Q: What does DFT (r2SCAN) give for interstitial O at the Σ7 (21-30) twin boundary in WC-type TaN (one solute atom per 0.90 nm²) (remark: not checked against measurements)?
A: The segregation energy from an interstitial site in bulk TaN (negative if bound) (most stable site) is -4.00 eV.